First-principles data

r2SCAN+rVV10 predicts that matlockite-type EuIF has a mean Bader charge (Eu) of 1.59 e, a mean Bader charge (I) of -0.74 e and a mean Bader charge (F) of -0.85 e. r2SCAN predicts that HoV6Sn6 (space group P6/mmm) has a field gradient Vzz (V) of -5.96 ×10²¹ V/m², a field gradient's asymmetry (V) of 0.95, a quadrupole coupling size (V) of 7.49 MHz and a highest NQR line (V) of 1.45 MHz. r2SCAN predicts that HfNi15Al4 (space group P4/mmm) has a nearest neighbours (Ni–Al) of 2.48 Å, a nearest neighbours (Ni–Ni) of 2.48 Å and a nearest neighbours (Hf–Ni) of 2.53 Å. r2SCAN predicts that Mn3Pd3Pt2 (space group Cmmm) has a states at the Fermi level per eV per atom of its element (Mn 3d) of 0.18, a states at the Fermi level per eV per atom of its element (Pd 4d) of 0.33 and a states at the Fermi level per eV per atom of its element (Pt 5d) of 0.43. r2SCAN+rVV10 shifted to the HSE06 gap predicts that AgAl3As2Te2 (space group P-4m2) has a refractive index at long wavelengths of 2.79, an electronic permittivity of 7.80, a refractive index at 589 nm of 3.12, a birefringence at long wavelengths of 0.075, a birefringence at 589 nm of 0.055 and an onset of direct absorption at 1 per μm of 2.03 eV. r2SCAN+rVV10 gives K2Hg3Sn2S8 (space group Aea2) an electron mass (along a) of 0.31 m_e, an electron mass (along b) of 0.32 m_e and an electron mass (along c) of 0.61 m_e. r2SCAN gives LaIr2GeAs (space group P4/nmm) a permittivity at 633 nm (ε1) of 3.9 and a permittivity at 633 nm (ε2) of 15. r2SCAN+U gives LiCr2F6 (space group Pc) a formation energy of -3.0 eV/atom.